In2Hf4BN (P-3m1) by r2SCAN (remark: metallic, and in good metals electrons carry most of the heat) -> B/G 1.48, longitudinal sound velocity 4.67 km s⁻¹, shear-wave speed cs 2.78 km s⁻¹, average speed of sound 3.08 km s⁻¹, Debye temperature TD 351 K, minimal lattice thermal conductivity (k_min) 0.83 W m⁻¹ K⁻¹
Al3Ir2RhZr3 (P-62m) by r2SCAN (remark: metallic, and in good metals electrons carry most of the heat) -> B/G 2.76, longitudinal sound velocity 5.31 km s⁻¹, shear-wave speed cs 2.63 km s⁻¹, average speed of sound 2.95 km s⁻¹, Debye temperature TD 340 K, minimal lattice thermal conductivity (k_min) 0.88 W m⁻¹ K⁻¹
Ba(XeF2)5(AsF6)2 (Fmmm) by r2SCAN -> B/G 3.16, longitudinal sound velocity 2.51 km s⁻¹, shear-wave speed cs 1.18 km s⁻¹, average speed of sound 1.33 km s⁻¹, Debye temperature TD 150 K, minimal lattice thermal conductivity (k_min) 0.39 W m⁻¹ K⁻¹
Fe2TaTi (Fm-3m) by r2SCAN (remark: metallic, and in good metals electrons carry most of the heat) -> B/G 1.86, longitudinal sound velocity 5.32 km s⁻¹, shear-wave speed cs 2.98 km s⁻¹, average speed of sound 3.32 km s⁻¹, Debye temperature TD 412 K, minimal lattice thermal conductivity (k_min) 1.1 W m⁻¹ K⁻¹
Os2Th (Fd-3m) by r2SCAN (remark: metallic, and in good metals electrons carry most of the heat) -> B/G 7.78, longitudinal sound velocity 3.83 km s⁻¹, shear-wave speed cs 1.27 km s⁻¹, average speed of sound 1.44 km s⁻¹, Debye temperature TD 161 K, minimal lattice thermal conductivity (k_min) 0.50 W m⁻¹ K⁻¹
TiHfP2 (P63mc) by r2SCAN (remark: metallic, and in good metals electrons carry most of the heat) -> B/G 1.52, longitudinal sound velocity 6.19 km s⁻¹, shear-wave speed cs 3.66 km s⁻¹, average speed of sound 4.06 km s⁻¹, Debye temperature TD 472 K, minimal lattice thermal conductivity (k_min) 1.1 W m⁻¹ K⁻¹
Ga2BaO3S (Imm2) by r2SCAN -> B/G 1.98, longitudinal sound velocity 4.93 km s⁻¹, shear-wave speed cs 2.71 km s⁻¹, average speed of sound 3.02 km s⁻¹, Debye temperature TD 347 K, minimal lattice thermal conductivity (k_min) 0.86 W m⁻¹ K⁻¹
Pd4Cu3Zn (I4/mmm) by r2SCAN (remark: metallic, and in good metals electrons carry most of the heat) -> B/G 2.96, longitudinal sound velocity 4.84 km s⁻¹, shear-wave speed cs 2.34 km s⁻¹, average speed of sound 2.63 km s⁻¹, Debye temperature TD 329 K, minimal lattice thermal conductivity (k_min) 0.94 W m⁻¹ K⁻¹
C12H12CoN4O4 (C2/c) by r²SCAN+rVV10 -> B/G 3.02, longitudinal sound velocity 3.72 km s⁻¹, shear-wave speed cs 1.79 km s⁻¹, average speed of sound 2.01 km s⁻¹, Debye temperature TD 281 K, minimal lattice thermal conductivity (k_min) 0.90 W m⁻¹ K⁻¹
C6H7IO3 (P21) by r²SCAN+rVV10 -> B/G 2.10, longitudinal sound velocity 3.25 km s⁻¹, shear-wave speed cs 1.75 km s⁻¹, average speed of sound 1.96 km s⁻¹, Debye temperature TD 266 K, minimal lattice thermal conductivity (k_min) 0.78 W m⁻¹ K⁻¹
AuCuCa2As2 (P-6m2) by r2SCAN (remark: metallic, and in good metals electrons carry most of the heat) -> B/G 1.80, longitudinal sound velocity 4.34 km s⁻¹, shear-wave speed cs 2.45 km s⁻¹, average speed of sound 2.73 km s⁻¹, Debye temperature TD 293 K, minimal lattice thermal conductivity (k_min) 0.67 W m⁻¹ K⁻¹
Fe8Hf3Ge (R3m) by r2SCAN (remark: metallic, and in good metals electrons carry most of the heat) -> B/G 2.02, longitudinal sound velocity 5.03 km s⁻¹, shear-wave speed cs 2.75 km s⁻¹, average speed of sound 3.06 km s⁻¹, Debye temperature TD 378 K, minimal lattice thermal conductivity (k_min) 1.0 W m⁻¹ K⁻¹
Ni2Co (P21/m) by r2SCAN (remark: metallic, and in good metals electrons carry most of the heat) -> B/G 2.43, longitudinal sound velocity 6.11 km s⁻¹, shear-wave speed cs 3.15 km s⁻¹, average speed of sound 3.52 km s⁻¹, Debye temperature TD 478 K, minimal lattice thermal conductivity (k_min) 1.4 W m⁻¹ K⁻¹
Al2GaIr3 (P4/mmm) by r2SCAN (remark: metallic, and in good metals electrons carry most of the heat) -> B/G 2.47, longitudinal sound velocity 5.20 km s⁻¹, shear-wave speed cs 2.66 km s⁻¹, average speed of sound 2.98 km s⁻¹, Debye temperature TD 373 K, minimal lattice thermal conductivity (k_min) 1.0 W m⁻¹ K⁻¹
C6H8KN5O2 (C2/c) by r²SCAN+rVV10 -> B/G 2.76, longitudinal sound velocity 3.94 km s⁻¹, shear-wave speed cs 1.95 km s⁻¹, average speed of sound 2.19 km s⁻¹, Debye temperature TD 297 K, minimal lattice thermal conductivity (k_min) 0.90 W m⁻¹ K⁻¹
Y4CuSe2S (P2/m) by r2SCAN (remark: metallic, and in good metals electrons carry most of the heat) -> B/G 1.93, longitudinal sound velocity 4.88 km s⁻¹, shear-wave speed cs 2.71 km s⁻¹, average speed of sound 3.01 km s⁻¹, Debye temperature TD 315 K, minimal lattice thermal conductivity (k_min) 0.70 W m⁻¹ K⁻¹